MgCd2O3 (P-3m1)
functional: GGA-PBEsol
minimum optical phonon frequency ω_min at the Γ point (imaginary modes negative): 94.24 1/cm
average κ_L at 300 K: 5.516 W m-1 K-1
κ_lat ⊥ c at 300 K: 5.707 W m-1 K-1
c-axis κ_lat at 300 K: 5.133 W m-1 K-1
average κ_L at 300 K (isotopically pure): 5.598 W m-1 K-1